Computed values

TiBH (R-3m, No. 166) was studied in r2SCAN, where its minimum over directions of the r2SCAN phonon-limited resistivity ρ at 300 K equals 11.31 micro-ohm cm.
AgOsO$_{2}$Cl$_{2}$ (Amm2, No. 38) was studied in r2SCAN, where its formation energy per atom equals -0.82 eV/atom.
Within a learned potential, on a structure that the potential relaxed and DFT didn't, TlPbTe$_{2}$F$_{2}$ (Pmma, No. 51) is found to have a V$_{MLIP}$ (MLIP-relaxed geometry, not DFT-relaxed) of 26.70 Å3/atom, an E$_{f}$ (MLIP energy and geometry, not DFT-relaxed) of -1.152 eV/atom and a machine-learned force field energy above the hull of competing phases (MLFF-optimised geometry, not optimised by DFT) of 89 meV atom⁻¹.
Within r2SCAN+rVV10, Ho2SbTe (P-6m2) is found to have a V/N of 29.4 Å3/atom.